First-principles data

crystal  space group  system  method  remark  result
reaction MoH2Cp2* + H* → MoHCp2* + H2* on Mo(111)  -  -  r²SCAN+rVV10//rev-vdW-DF2  this method puts whole depositions too far uphill; an adsorbate's ring lies on the surface, and has nearly left its metal  reaction energy with each species adsorbed separately 1.04 eV
Al(CH₃CH(CH₂)CH₃)3Br* + TaBr₄* → Al(CH₃CH(CH₂)CH₃)2Br* + Ta(CH₃CH(CH₂)CH₃)Br₄* on the Al-terminated Al₃Ta(110) surface  -  -  r²SCAN+rVV10//rev-vdW-DF2  this method puts whole depositions too far uphill  reaction energy with each species adsorbed separately 0.32 eV
MgAl₂O₄ spinel  -  Au_Mg  DD-RSH-CAM  spin-orbit coupling matters here, and is left out; less sure for a partly filled d or f shell; the host's gap may be too wide; this method missed its lab check  transition level ε(+2/+1) measured from the VBM 2.41 eV; transition level ε(+2/+1) measured down from the CBM 6.82 eV; transition level ε(+1/0) measured from the VBM 2.94 eV; transition level ε(+1/0) measured down from the CBM 6.29 eV; transition level ε(0/-1) measured from the VBM 4.43 eV; transition level ε(0/-1) measured down from the CBM 4.80 eV
alpha-Al2O3  R-3c  Hf on Al's site next to Zn on Al's site, charge -1, spin 1/2, about C1 symmetry, nucleus: Al with 6 O at 1.78 to 2.01 Å, 3.63 Å from the atom with the most spin  r²SCAN on HSE06 geometries  -  e²qQ/h of ²⁷Al -6.55 MHz; local spin population from Voronoi analysis 0.006 electrons
amorphous SiO2 with 4.1 OH per nm²  -  reaction O-H* + Si2Cl6 → O-SiCl3* + SiHCl3 (first ligand exchange; SiCl3 = trichlorosilyl), 1.45 nm² cell  r²SCAN+rVV10  one patch of a glass that a learned potential made  TS bond length of the new H-Si bond 2.09 Å; TS bond length of the new Si-O bond 1.76 Å; saddle-point distance R(O···H) of the bond broken in the reaction 1.05 Å; Si-Si distance at the transition state (a bond that the reaction breaks) 2.88 Å; lower limit on ν_i of the TS imaginary mode 426 cm^-1
β-Si3N4(0001) with 6.0 NH2 and 6.0 NH per nm²  -  reaction N-H* + N-ZnEt* → (N)2Zn* + C2H6 (later ligand exchange; following N-H* + ZnEt2 → N-ZnEt* + C2H6; the grafted Zn is bonded to one N and one NH2 of the surface), 1.50 nm² cell  r²SCAN+rVV10  may be largely strain  length of the new zinc–nitrogen bond in the reaction product 1.91 Å
perovskite BaTiO3 with 1 Ta for Ti and 1 N for O in 8 formula units  -  lowest arrangement found, stress-free, space group Cm  r²SCAN+rVV10  not checked against measurements  calculated energy gap 2.15 eV
SiH₂I₂* scission to SiH₂I* + I* on Si-terminated CoSi₂ (111) precovered by 4.0 C5H5 (Cp) nm⁻²  -  supercell area of 1.49 nm²  harmonic transition-state theory on optB88-vdW//rev-vdW-DF2  the same calculation in rev-vdW-DF2 missed its lab check on clean surfaces' barriers; the layer has a lower arrangement that the search missed; a lower path may have been missed; no saddle, and the path may rise further  log₁₀ of the forward rate constant k_f (s⁻¹) at 200 °C -1.8; log₁₀ of the forward rate constant k_f (s⁻¹) at 300 °C 0.8; log₁₀ of the forward rate constant k_f (s⁻¹) at 400 °C 2.6; log10 of the reactive sticking coefficient at 300 °C, neglecting site blocking by the layer -9.9
regular Si-O bond near the interface of SiO₂ on 4H-SiC(112̄0)  -  0.2 Å into the 4H-SiC from interface 1, total charge 0, reaction: Si-O + H2O → Si-OH + H-O  HSE06 + transition-state theory with a kT/h prefactor  one path at one site in one model; may include a change elsewhere in the stack; not checked against measurements  log10 k_f (k_f in s⁻¹, ZPE-corrected) at 125 °C -29.6; log10 k_f (k_f in s⁻¹, ZPE-corrected) at 400 °C -12.0
the reaction CH2CHCH(CH2)O* + O* → CH2CCH(CH2)O* + OH* on Ir(100)  -  -  r²SCAN+rVV10//rev-vdW-DF2  not checked against measurements  reaction energy with each species adsorbed separately -0.15 eV
MgZnO2 (Pmc21) with Al on 6.25% of the Zn sites (1.3×10²¹ cm⁻³)  -  ordered alloy, periodic array of neutral dopants, at the undoped r2SCAN lattice, no spin-orbit coupling  HSE06 on r²SCAN geometries  this method missed its lab check  E_F − E_V 4.823 eV; shift of the absorption edge to higher energy 0.994 eV; m*_opt (electrons) 0.475 m_0; unscreened plasma energy ħω_p 1.96 eV
amorphous oxide with a metal composition of In:Ga:Zn = 4:2:3  -  In atom (neighbours O at 2.17, 2.18, 2.21, 2.21, 2.29 and 2.30 Å; nearest metal Zn at 3.02 Å; 7.31 Å from the defect) at an O vacancy holding one H (charge 0; as H on metal; the missing O was bonded to 3 In; nearest metals In at 2.1 Å, In at 2.2 Å, In at 2.3 Å, Ga at 3.0 Å and Zn at 3.4 Å)  HSE06 on r²SCAN geometries  not checked against measurements; a learned potential made the glass; it may ionize in a larger cell; this method's Ga and In couplings were 30 to 70% too small in two measured radicals; the isotropic part lacks core polarization; this form is never the stable one in HSE06  A_iso(¹¹⁵In) 88.0 MHz; A_min(¹¹⁵In) (hyperfine principal value of smallest magnitude) 87.0 MHz; intermediate-magnitude principal value of the ¹¹⁵In hyperfine tensor 87.0 MHz; largest-magnitude principal value of the ¹¹⁵In hyperfine tensor 90.0 MHz
β-Ga2O3  C2/m  Ba on Ga's site, tetrahedral Ga site, charge -1, no free-carrier scattering, 1e20 defects/cm³  HSE06 (partly with r²SCAN force constants) + T-matrix and Boltzmann transport  the same calculation in r2SCAN missed its lab check on dopants that give free carriers; the defect's scattering is probably a little low  average rate of phonon scattering by defects at 1.5 THz 90 ns⁻¹; average rate of phonon scattering by defects at 2 THz 290 ns⁻¹; average rate of phonon scattering by defects at 3 THz 120 ns⁻¹; average rate of phonon scattering by defects at 4 THz 170 ns⁻¹; average rate of phonon scattering by defects at 6 THz 130 ns⁻¹
partially Cl-substituted H–Si(111), one H per top Si atom before 7.8 H→Cl exchanges per nm²  -  one impact of a neutral 25 eV Ar atom, along the normal, straight-in line passing 1.72 Å from Cl (z = +2.1 Å) and 1.72 Å from Si (z = 0), z from the top, slab at 0 K, depth convention positive below the host's highest atom  r²SCAN molecular dynamics  one trajectory, not a mean  rise in potential energy 1.2 fs into the simulation -0.02 eV; rise in potential energy 7.1 fs into the simulation 0.04 eV; rise in potential energy 13 fs into the simulation 0.61 eV; rise in potential energy 19.1 fs into the simulation 2.86 eV; rise in potential energy 24.3 fs into the simulation 5.52 eV; rise in potential energy 25.7 fs into the simulation 5.93 eV
interstitial O near the interface of amorphous Al2O3 on amorphous InGaZnO4  -  4.4 Å into the amorphous InGaZnO4 from interface 1, bonded to 2 O at charge +2, bonded to 2 Ga + 1 Zn at charge -2, Fermi level at the VBM of amorphous InGaZnO4, against O2 molecules  HSE06  one site in one model; the defect moves or rebonds away from this site; not converged with the cell's size; not checked against measurements  formation energy, charge state -1 2.60 eV
the aqueous equilibrium [Hf(HPO4)(H2O)6]²⁺ ⇌ [Hf(HPO4)(OH)(H2O)4]⁺ + H2O + H⁺  -  ligand, in any protonation state: phosphate  ωB97M-V/SMD//B3LYP-D4 with 12 explicit outer waters  this method missed its lab check; the method's mean absolute error on like measurements is 1.6 log units  negative base-10 logarithm of the acid dissociation constant at 25 °C 1.6; ΔG° of reaction at 25 °C 8.9 kJ/mol